compound & symmetry & method & remark & net spin moment [Bohr magnetons per atom] \\
\hline
monoclinic W₁₂Zn₁₁CdO₄₈ & C2 & r2SCANh & - & 0.00 \\
monoclinic Mn₃Cu₂O₈ & C2/m & HSE06 & - & 0.54 \\
tetragonal Ga₄Mg₈Sr & I4/mmm & r2SCAN & - & 0.00 \\
orthorhombic MnCu₂Te₃ & Pmmn & r2SCAN & - & 0.59 \\
monoclinic SnH₄ & C2/c & rev-vdW-DF2 & - & 0.00 \\
orthorhombic In₇Ag₅Na & Imm2 & r2SCAN & - & 0.00 \\
cristobalite SiO₂ & P4₁2₁2 & r2SCAN+rVV10 & - & 0.00 \\
Mg6Cu2In & Immm & r2SCAN & - & 0.00 \\
cubic InHo & Pm3̄m & PBEsol & 4f moments left out & 0.00 \\
Hf2Ti3Si4 & P21/c & r2SCAN & - & 0.00 \\
KCuHfS3 & Cmcm & r2SCAN+rVV10 & - & 0.00 \\
tetragonal Sr₈Li & I4/mmm & r2SCAN & - & 0.00 \\
monoclinic GaLa₂Ge₂ & C2/m & r2SCAN+rVV10 & - & 0.00 \\
triclinic Cr₈O₂₁ & P1̄ & r2SCAN+U & - & 0.00 \\
Ga2TeSe & R3m & r2SCAN+rVV10 & - & 0.00 \\
hexagonal Zn₃Au₁₂Mn & P6̄m2 & r2SCAN & - & 0.00 \\
tetragonal Pd₂Mg₄La & P4₂/mnm & r2SCAN & - & 0.00 \\
rhombohedral La₂S₃O₁₂ & R3̄c & r2SCAN & - & 0.00 \\
trigonal AlGeTe₃ & P3̄1m & HSE06 & - & 0.00 \\
LaMg5Ni2 & Immm & r2SCAN & - & 0.00 \\
Cs3GeSe3 & C2/m & r2SCAN & - & 0.00 \\
rhombohedral Y₄N₃ & R3̄m & r2SCAN+D4 & - & 0.00 \\
monoclinic In₂CuSe₃Br & Cm & r2SCAN & - & 0.00 \\
hexagonal In₂MgN₂ & P6₃/mmc & r2SCAN & - & 0.00 \\